Computed values

Q: What does one-shot HSE06 on r2SCAN+rVV10 orbitals and geometries give for anatase TiO2 (101) (bulk I41/amd, free-standing slab, 6 cation layers) (2×1 cell, bare, doped with 1 Hf for Ti per 39 Å² cell, dopants in the outermost cation layer) (remark: not checked against measurements)?
A: The solution energy (taking up monoclinic HfO2 and giving off rutile TiO2) is 0.380 eV per Hf.